{"compound": "Ca3PdN", "space_group": "Pm-3m", "method": "DFT-r2SCAN", "imaginary part of the dielectric constant due to interband transitions at 0.5 eV": 6.5, "imaginary part of the dielectric constant due to interband transitions at 0.75 eV": 3.3, "imaginary part of the dielectric constant due to interband transitions at 1 eV": 2.0, "imaginary part of the dielectric constant due to interband transitions at 1.25 eV": 1.5, "imaginary part of the dielectric constant due to interband transitions at 1.5 eV": 2.1, "imaginary part of the dielectric constant due to interband transitions at 2 eV": 11}
{"compound": "Ba2LaReO6", "space_group": "Fm-3m", "method": "DFT-r2SCAN", "imaginary part of the dielectric constant due to interband transitions at 3 eV": 0.48, "imaginary part of the dielectric constant due to interband transitions at 5 eV": 4.7}
{"compound": "orthorhombic intermetallic MoPd4Cu", "space_group": "Pmmm", "method": "DFT-r2SCAN", "imaginary part of the dielectric constant due to interband transitions at 3 eV": 16, "imaginary part of the dielectric constant due to interband transitions at 5 eV": 5.5}
{"compound": "cubic intermetallic Zn4GaSn", "space_group": "F-43m", "method": "DFT-r2SCAN", "imaginary part of the dielectric constant due to interband transitions at 0.5 eV": 144, "imaginary part of the dielectric constant due to interband transitions at 0.75 eV": 86, "imaginary part of the dielectric constant due to interband transitions at 1 eV": 53, "imaginary part of the dielectric constant due to interband transitions at 1.25 eV": 69, "imaginary part of the dielectric constant due to interband transitions at 1.5 eV": 36, "imaginary part of the dielectric constant due to interband transitions at 2 eV": 16}
{"compound": "Ta3Nb3Rh2", "space_group": "Pmm2", "method": "DFT-r2SCAN", "imaginary part of the dielectric constant due to interband transitions at 3 eV": 19, "imaginary part of the dielectric constant due to interband transitions at 5 eV": 12}
{"compound": "YAgP2", "space_group": "P4/nmm", "method": "DFT-r2SCAN", "imaginary part of the dielectric constant due to interband transitions at 3 eV": 11, "imaginary part of the dielectric constant due to interband transitions at 5 eV": 8.6}
{"compound": "La4SnGeTe2", "space_group": "P2/m", "method": "r2SCAN+rVV10", "imaginary part of the dielectric constant due to interband transitions at 3 eV": 9.0, "imaginary part of the dielectric constant due to interband transitions at 5 eV": 8.4}
{"compound": "tetragonal intermetallic Y2NiAg", "space_group": "P4/mmm", "method": "DFT-r2SCAN", "imaginary part of the dielectric constant due to interband transitions at 3 eV": 6.3, "imaginary part of the dielectric constant due to interband transitions at 5 eV": 7.7}
{"compound": "Mg2In3Sn", "space_group": "Fmmm", "method": "DFT-r2SCAN", "imaginary part of the dielectric constant due to interband transitions at 3 eV": 9.8, "imaginary part of the dielectric constant due to interband transitions at 5 eV": 1.9}
{"compound": "WMoNiRu", "space_group": "Pmmm", "method": "DFT-r2SCAN", "imaginary part of the dielectric constant due to interband transitions at 3 eV": 28, "imaginary part of the dielectric constant due to interband transitions at 5 eV": 15}
{"compound": "Y2Al2Sn", "space_group": "P4/mbm", "method": "DFT-r2SCAN", "imaginary part of the dielectric constant due to interband transitions at 3 eV": 15, "imaginary part of the dielectric constant due to interband transitions at 5 eV": 7.4}
{"compound": "ScMgIrCu", "space_group": "F-43m", "method": "DFT-r2SCAN", "imaginary part of the dielectric constant due to interband transitions at 3 eV": 11, "imaginary part of the dielectric constant due to interband transitions at 5 eV": 12}